Calculated properties

PZT 50/50 (Pb₂ZrTiO₆) in R3m, Cu in an interstitial position by DD-RSH-CAM (remark: a lower state may be missing; less sure for a partly filled d or f shell; a charge may not be stable; this method missed its lab check) → transition level ε(2+/3+) measured from the VBM 0.03 eV, transition level ε(2+/3+) measured down from the CBM 4.35 eV
ditungsten carbide (W₂C) in P-31m, H in an interstitial position, preferred site, H chemical potential from H₂(g) by RPBE on rescaled r2SCAN geometries (remark: not checked against measurements) → dissolution energy neglecting zero-point vibrations 0.74 eV, zero-point-corrected dissolution energy (zero-point term from r²SCAN) 0.71 eV
ion-pair production in the gas phase (e + Ru(C₄H₆)(CO) → CO⁺ + Ru(C₄H₆)⁻ + e), ligand: butadiene by r2SCAN-D4//ωB97X-D3(BJ) (remark: not checked against measurements) → thermodynamic energy threshold E_thr at 0 K 16.02 eV
bond scission of adsorbed CH₃C(O)CHCCH₂ that gives CH₃C(O)CHCCH* and H* on molybdenum (321) by harmonic transition-state theory on r2SCAN+rVV10//rev-vdW-DF2 (remark: the same calculation in rev-vdW-DF2 missed its lab check on barriers) → log10(kf/s⁻¹) at 200 °C 10.2, log10(kf/s⁻¹) at 300 °C 10.7, log10(kf/s⁻¹) at 400 °C 11.1, log10 of the reverse rate coefficient in s⁻¹ per surface site at 300 °C, for unit coverages of the reacting species 1.3, common logarithm of the reaction probability per molecule striking the surface from the gas at 300 °C 0.0
amorphous mixed oxide of indium, gallium and zinc in the atomic proportions 1:3:2, H that isn't a hydroxyl's at an O vacancy holding one H (charge 0; with one electron trapped on metals) by r2SCAN (remark: not checked against measurements; a learned potential made the glass; such forms are almost never the stable ones; some sites may ionize in a larger cell) → ¹H hyperfine Fermi contact term (18-site average) 78 MHz, min a_iso(¹H) over 18 sites 1 MHz, ¹H Fermi contact hyperfine coupling (highest of 18 sites) 234 MHz, variability (1 SD) of the Fermi contact term of the ¹H hyperfine interaction across 18 sites 75 MHz, isotropic ¹H hyperfine coupling (mean over the 3 sites where it's bonded to 1 Ga) 54 MHz, isotropic ¹H hyperfine coupling (mean over the 5 sites where it's bonded to 2 Ga) 49 MHz
Cr adatom on free-standing monovacancy graphene (one C atom missing) by rev-vdW-DF2 on r2SCAN+rVV10 geometries (remark: the same calculation in r2SCAN+rVV10 missed its lab check) → adsorption energy at the most stable site, relative to the isolated atom (positive = bound) 6.33 eV, energy at the top of the pass-through barrier, relative to the atom far from the sheet -3.12 eV, energy change from an adatom on the pristine sheet to the most stable site -5.92 eV, transition-state energy for passing through the sheet, relative to an adatom on the pristine sheet -2.71 eV
nitrided Si(110)/SiO₂ stack, N atom (bonded to 1 H at 1.01 Å and 2 Si at 1.69 to 1.71 Å; 0.3 Å into the amorphous SiO2 from the interface) in a stack by PBEsol ΔSCF on HSE06 geometries (remark: atoms' shifts narrowly missed their lab check; one small model of the interface) → N 1s core-electron binding energy (CEBE) from the Si VBM, anchored to one measured line 397.32 eV
interstitial H in amorphous InGaZnO4 of low density (4.75 g/cm³), charge -1, with H bonded to In at 1.86 Å, Zn at 1.96 Å, and 2.72 Å from the nearest O by r2SCAN (remark: a learned potential made the glass; this method's wavenumbers just missed their lab check) → top harmonic frequency among the H vibrations 1273 cm⁻¹, Bader net charge on hydrogen -0.42 e
clean ruthenium (0001) surface, reaction HfCp(NMe2)3 → Hf(C5H5)(NMe2)2* + NMe2* (HfCp(NMe2)3 = (cyclopentadienyl)tris(dimethylamido)hafnium) at a full inhibitor layer of butylphosphonic acid (bound by BuPO3H2 → PC4H10O3* + ½ H2; 5.7 per nm²), 1.57 nm² supercell by r2SCAN+rVV10 (remark: not checked against measurements; a surface atom is drawn up, over an unknown barrier; the reference layer relaxed to a lower form; the top may be a constrained point on the way into the layer) → apparent barrier (transition state vs. separated reactants) 6.04 eV, TS energy on the inhibited surface relative to that on the uninhibited surface, each at its best site 8.53 eV
intermediate complex in the gas-phase conversion of Rh(CH₂CHCH₂)(CO)₂ and SiH₄ into Rh(SiH₃)(CO)₂ and CH₃CHCH₂, singlet, with only the breaking Rh–C and forming Rh–Si bonds present among the reacting bonds by PBE0-D3(BJ)//ωB97X-D3(BJ) (remark: not checked against measurements) → enthalpy at 298 K with respect to the infinitely separated reactants -18.6 kJ/mol
(-111) facet of monoclinic HfO₂ hydroxylated to 2.3 terminal and 2.3 bridging OH sites per nm², band of the Hf-O stretch of OH bonded to two Hf (mixed with the skeletal bend at Hf bonded to three Cl and three O; one mode per cell) at the reacting site before the step O-H* + O-HfCl3* → (O)2HfCl2* + HCl (earlier: HfCl4 binds at O-H and loses Cl as HCl), cell area 1.3 nm² by rev-vdW-DF2 → mean bond distance of the stretching bonds 2.159 angstrom
aqueous conversion of [YF4(H2O)3]⁻ (distorted capped trigonal prismatic, singlet) to [YF4(H2O)]⁻ (trigonal bipyramidal, singlet), balancing H2O in the liquid state by LC-ωPBE-D3(BJ)/SMD//B3LYP-D4 with no outer waters (remark: not checked against measurements) → standard ΔG at 25 °C -18.3 kJ/mol
interstitial O in a W(001)/orthorhombic Hf₀.₅Zr₀.₅O₂/W(001) stack, distance to the outermost electrode plane 1.9 Å, interface 1, sheet density 7.5×10¹³ cm⁻² by LAK (remark: one site in one model) → number of electrons donated to the metal gate by the defect, Bader partitioning -1.00, net Bader charge of the O atom -1.38 e
the aqueous cleavage of the Si-Si bond of Si(OH)3-SiH3 (a cluster model of silicon) by HF2⁻, 2 further explicit waters, etchant at 1 mol/L, associative path by PBE0-D3(BJ)/SMD//B3LYP-D4 (remark: this method missed its lab check; the change with temperature is unreliable) → common logarithm of the transition-state theory (TST) rate per bond per second in 1 molar etchant at 80 °C 3.5
amorphous mixed oxide of indium, gallium and zinc in the atomic proportions 3:1:1, In atom (bonded to 6 O; 3.14 Å from the defect) at interstitial H (charge -1; as H on metal; nearest metals In at 1.8 Å, Ga at 1.8 Å, In at 3.1 Å, Ga at 3.1 Å and In at 3.4 Å) by r2SCAN (remark: such values missed their lab check, which had only other elements; a learned potential made the glass; usually not the lowest form at this charge) → ¹¹⁵In NMR quadrupolar coupling parameter C_Q -317 MHz, asymmetry parameter η of the electric field gradient tensor 0.41
wurtzite aluminum nitride, Al on the N site, charge +1, spin 3/2, about C3v symmetry, nucleus: N with 4 Al at 1.85 to 1.90 Å, 3.46 Å from the atom with the most spin, mean of 3 alike by HSE06 → principal component of A(¹⁴N) with the smallest absolute value 2.62 MHz, nitrogen-14 hyperfine interaction tensor eigenvalue with the middle absolute value 2.63 MHz, A(¹⁴N) principal value (largest in magnitude) 4.67 MHz, part of the ¹⁴N hyperfine constant a_iso due to core-electron spin polarization -0.55 MHz